According to rev-vdW-DF2, SiH₂CH₃ coadsorbed with a pre-existing acetylacetonate adlayer (2.6 acac per nm²) on a Co/Si-terminated CoSi(100) slab (1.56 nm² cell, acac: acetylacetonate) has a shortest adsorbate-to-substrate Si–Co bond distance of 2.27 Å, a shortest Si-Si bond length at the adsorbate/surface interface of 2.76 Å, a shortest adsorbate-to-substrate H–Co bond distance of 1.55 Å, a C-H bond length of the adsorbed species of 1.10 Å, a C-Si bond length of the adsorbed species of 1.90 Å and a d_max(Si-H) within the adsorbate of 1.72 Å. According to rev-vdW-DF2, cyclo-C(CH₂CH₃)(SiCl)CHCHCHCH adsorbed on the Co/Si-terminated CoSi₂(110) surface has a shortest adsorbate-to-substrate Si–Co bond distance of 2.18 Å, a shortest Si-Si bond length at the adsorbate/surface interface of 2.46 Å, a shortest adsorbate-to-substrate C–Si bond distance of 1.95 Å, a length of the longest C-C bond within the adsorbed species of 1.56 Å, a C-Si bond length of the adsorbed species of 1.94 Å and a Si-Cl bond length of the adsorbed species of 2.09 Å.